* diamond cubic Si (space group Fd-3m), In on Si's site next to interstitial Si, charge 0, spin 1/2, about Cs symmetry, nucleus: Si with 4 Si at 2.35 to 2.37 Å, 2.8 Å from the atom with the most spin: PBEsol on HSE06 geometries (remark: probably depends on the cell's size) spin density integrated over the atom's Voronoi cell 0.010 electrons